DFT results

Calculations on the reaction PH* → P* + H* (decomposition of an adsorbed fragment; the group's H moves to a surface Si atom that is two bonds from its site) bridging the two atoms of one dimer (Si and Si) on otherwise clean Si(001)-2×1 (2.36 nm² cell) with RPBE//r2SCAN+rVV10 (remark: r2SCAN+rVV10 missed its lab check on barriers; the path was followed in a higher electronic state) yield an activation barrier of 0.89 eV and an activation energy of the reverse reaction of 0.77 eV.
With r2SCAN+rVV10, we obtain for the reaction imidazole → N2C3H3* + H* (by N-H scission, opening one of the surface's Si-O bonds) on methylated a-SiO2 (SiOCH model) with 2.8 Si-CH3 and 1.4 OH per nm² (A = 1.45 nm² per cell) (remark: this method missed its lab check on barriers; a lower path may exist; one patch of a glass that a learned potential made; the slab may have a lower form) a barrier height measured from the adsorbed state of 2.59 eV and an apparent activation energy relative to the separated reactants of 1.51 eV.